Computed values

| compound | symmetry | functional | result | expt. |
|---|---|---|---|---|
| SnTe | No. 63 | r²SCAN+D3(BJ) | calculated density 5.381 g/cc; mean nearest-neighbour distance 2.781 Å; cell length a 4.203 Å; lattice constant b 15.03 Å; c-axis lattice parameter 4.814 Å; ⟨d⟩ from the Sn site to its 4 NNs 2.827 Å | SnTe (β, cubic, Fm-3m): density = 6.445 g/cm³ |
| ZrTi2CuIn2 | I4/mmm | r²SCAN | calculated density 7.246 g/cc; mean nearest-neighbour distance 2.872 Å; cell length a 4.236 Å; c-axis lattice parameter 24.53 Å; ⟨d⟩ from the Cu site to its 12 NNs 2.837 Å | - |
| TiMo | Cmm2 | r²SCAN | calculated density 7.422 g/cc; mean nearest-neighbour distance 2.642 Å; cell length a 3.153 Å; lattice constant b 4.646 Å; c-axis lattice parameter 13.18 Å; average distance from the Ti site to its first coordination shell 2.928 Å | - |
| Fe6SnGe | No. 123 | r²SCAN | calculated density 8.304 g/cc; mean nearest-neighbour distance 2.604 Å; cell length a 3.766 Å; c-axis lattice parameter 7.421 Å; ⟨d⟩ from the Sn site to its 12 NNs 2.690 Å | - |
| Zr2TiNbGe2 | No. 115 | r²SCAN | calculated density 7.063 g/cc; mean nearest-neighbour distance 2.751 Å; cell length a 3.826 Å; c-axis lattice parameter 7.526 Å; ⟨d⟩ from the Zr site to its 5 NNs 2.818 Å | - |
| NiCuIn | No. 38 | r²SCAN | calculated density 8.204 g/cc; mean nearest-neighbour distance 2.498 Å; cell length a 4.205 Å; lattice constant b 5.224 Å; c-axis lattice parameter 8.739 Å; average distance from the In site to its first coordination shell 2.627 Å | - |
| SnSi3Ge4 | No. 215 | r²SCAN | calculated density 4.455 g/cc; mean nearest-neighbour distance 2.446 Å; cell length a 5.687 Å; average distance d_avg from Si to the 4 nearest atoms 2.428 Å; average distance d_avg from Sn to the 4 nearest atoms 2.575 Å | - |
| Al5N4Sb | No. 160 | r²SCAN | calculated density 3.847 g/cc; mean nearest-neighbour distance 1.976 Å; cell length a 3.090 Å; c-axis lattice parameter 48.98 Å; ⟨d⟩ from the N site to its 4 NNs 1.892 Å | - |